Calculated properties

We ran GGA-PBE on N substituting for C (next to 3 Si and 1 Ta) in TaSiC2 (space group P3m1) (under +4.5% of biaxial strain in the (0001) plane (on the ordered crystal's own axes), 25% N) and found that its density of states within about 0.4 eV of the Fermi energy is 0.436 states/eV per atom.